Within r2SCAN+rVV10, P4/nmm PaAs2(001) on C2/m Al2O3(100) is found to have a minimum atom–atom distance between film and substrate of 3.18 Å and an interface dipole Δ of -0.14 eV. Within r2SCAN meta-GGA, crystalline zirconium nitride on amorphous alumina (remark: a learned potential made the glass) is found to have an electrode work function (WF) after interface cleavage of 2.267 eV and an unrelaxed interfacial separation energy per unit area of 1.824 J m⁻². the interface of In0.1875Al0.625Ga0.1875As with MgSTe (Te content 12.5%), (110) orientation, at the in-plane lattice constant of In0.5Ga0.5P was studied in HSE06 + spin-orbit coupling, where its valence band offset E_v(first layer) − E_v(second layer) equals 1.458 eV, its theoretical bandgap of the first layer equals 1.768 eV and its theoretical bandgap of the second layer equals 3.444 eV. a film of copper aluminum diselenide (110) on AlInP2(112) [zincblende (110)], fit 2 was studied in r2SCAN+rVV10 with HSE06 band edges (remark: not checked against measurements), where its valence band offset E_v(film) − E_v(substrate) equals -0.02 eV and its conduction band offset E_c(film) − E_c(substrate) equals 0.10 eV.